Simulation summary

[DFT-r2SCAN] PtNaRbH6 in No. 149: r²SCAN bandgap excluding SOC = 4.40 eV